{"compound": "3R-MoSe2", "space_group": "R3m", "system": "sheet, 4 layers", "method": "DFT (LDA)", "mean electron effective mass [electron masses]": 0.75}
{"compound": "monoclinic ordered In0.5Ga0.5Al2BP4", "space_group": "No. 6", "method": "PBE+D3(BJ)", "mean electron effective mass [electron masses]": 0.36}
{"compound": "orthorhombic ordered In0.5Ga0.5N", "space_group": "No. 26", "method": "GLLB-SC", "mean electron effective mass [electron masses]": 0.12}
{"compound": "trigonal Mg2Cd4SSe5", "space_group": "No. 156", "method": "r²SCAN+rVV10", "mean electron effective mass [electron masses]": 0.16}
{"compound": "trigonal platinum disulfide (PtS2)", "space_group": "No. 164", "system": "atomically thin sheet, 4L", "method": "r²SCAN+rVV10", "mean electron effective mass [electron masses]": 0.40}
{"compound": "monoclinic ordered W0.5Mo0.5Se0.25Te1.75", "space_group": "No. 6", "method": "DFT-PBE", "remark": "doubtful", "mean electron effective mass [electron masses]": 0.47}
{"compound": "Tl2Ga2TeSe3", "space_group": "Fmm2", "method": "DFT-PBEsol", "remark": "doubtful: the gap is so narrow that the bands may be inverted", "mean electron effective mass [electron masses]": 0.34}
{"compound": "monoclinic BiSbAsPO8", "space_group": "No. 6", "method": "DFT (LDA)", "mean electron effective mass [electron masses]": 0.89}
{"compound": "WSSe", "space_group": "P-3m1", "method": "GLLB-SC", "mean electron effective mass [electron masses]": 0.51}
{"compound": "orthorhombic lead bromide (PbBr2)", "space_group": "No. 62", "system": "atomically thin sheet, 3L", "method": "rev-vdW-DF2", "mean electron effective mass [electron masses]": 0.31}
{"compound": "orthorhombic MoW2O9 (molybdenum tungsten oxide)", "space_group": "No. 65", "method": "DFT (LDA)", "remark": "doubtful: the gap is so narrow that the bands may be inverted", "mean electron effective mass [electron masses]": 0.22}
{"compound": "anatase TiO2", "space_group": "I41/amd", "method": "DFT-PBEsol", "mean electron effective mass [electron masses]": 0.56, "experiment": "electron mass = 1 m_e (anatase, smallest effective mass, slightly oxygen-deficient)"}
{"compound": "tetragonal bismuth oxyiodide", "system": "atomically thin sheet, 1L nanosheet", "method": "rev-vdW-DF2", "mean electron effective mass [electron masses]": 0.18}
{"compound": "YInO3", "space_group": "Pm", "method": "DFT-PBEsol", "mean electron effective mass [electron masses]": 0.31}
{"compound": "monoclinic ordered In0.25Ga0.75Se0.5S0.5", "space_group": "No. 6", "method": "DFT-PBE", "mean electron effective mass [electron masses]": 0.14}
{"compound": "Sn3Se5S", "space_group": "R3", "method": "r²SCAN+D3(BJ)", "mean electron effective mass [electron masses]": 0.29}
{"compound": "rhombohedral silver niobate (AgNbO3)", "space_group": "No. 148", "method": "DFT-PBE", "mean electron effective mass [electron masses]": 1.73}
{"compound": "monoclinic ordered ZnTe0.5Se0.5", "space_group": "No. 8", "method": "DFT-r2SCAN", "mean electron effective mass [electron masses]": 0.12}
{"compound": "InGa2P2As", "space_group": "Imm2", "method": "DFT-PBE", "mean electron effective mass [electron masses]": 0.04}
{"compound": "orthorhombic ordered ZnSe0.2Te0.8", "space_group": "No. 44", "method": "DFT-PBEsol", "mean electron effective mass [electron masses]": 0.09}
{"compound": "YGaAl2O6", "space_group": "R32", "method": "DFT-PBEsol", "mean electron effective mass [electron masses]": 0.36}
{"compound": "orthorhombic SnGeSi4O12", "space_group": "No. 21", "method": "DFT-PBEsol", "mean electron effective mass [electron masses]": 0.79}
{"compound": "rhombohedral ZrGe2Si3N8", "space_group": "No. 166", "method": "DFT-PBEsol", "mean electron effective mass [electron masses]": 0.28}
{"compound": "tetragonal ordered K0.25Na0.75Ta0.5Nb0.5O3", "space_group": "No. 115", "method": "LAK", "remark": "doubtful", "mean electron effective mass [electron masses]": 0.46}
{"compound": "monoclinic H16AsP3F4", "space_group": "No. 8", "method": "PBE+D3(BJ)", "mean electron effective mass [electron masses]": 0.62}
{"compound": "rhombohedral NaBiAsBr", "space_group": "No. 160", "method": "vdW-DF", "mean electron effective mass [electron masses]": 0.28}
{"compound": "rhombohedral SnHfO3 (tin hafnium oxide)", "space_group": "No. 148", "method": "r²SCAN+rVV10", "mean electron effective mass [electron masses]": 0.98}
{"compound": "TiSn2SiO8", "space_group": "P3m1", "method": "DFT-r2SCAN", "mean electron effective mass [electron masses]": 0.77}
{"compound": "monoclinic ordered Sc1.5Al0.5BN3", "space_group": "No. 8", "method": "DFT-PBEsol", "mean electron effective mass [electron masses]": 0.65}
{"compound": "monoclinic PdTa2N3Br3", "space_group": "No. 8", "method": "DFT (LDA)", "mean electron effective mass [electron masses]": 2.02}
{"compound": "alpha-tin selenide", "space_group": "No. 62", "system": "atomically thin sheet, 2L", "method": "GLLB-SC", "mean electron effective mass [electron masses]": 0.16}
{"compound": "3R-WS2", "space_group": "R3m", "system": "sheet, 1 layer", "method": "vdW-DF", "mean electron effective mass [electron masses]": 0.34}